Simulation summary

With DFT (PBE), we obtain for Nb substituting for Ta in VTaC2 (space group R-3m) (1 in 7) a density of states within about 0.4 eV of the Fermi energy of 0.442 states/eV per atom.
Calculations on NbTaO₅(010) surface (space group P2₁/m, No. 11) (7.7 Å film) with MACE-MPA-0+D3(BJ) (machine-learned potential) yield a surface energy of 0.80 J m⁻².
Calculations on Al₃Rh (space group Pm3̄m, No. 221) with DFT (PBEsol) yield a density of states within about 0.4 eV of the Fermi energy of 0.307 states/eV per atom.
With PBE+D3(BJ), we obtain for an isolated sheet of SnZr₂HfS₈ (space group Cm, No. 8) (1 layer) a formation enthalpy of -1.27 eV atom⁻¹.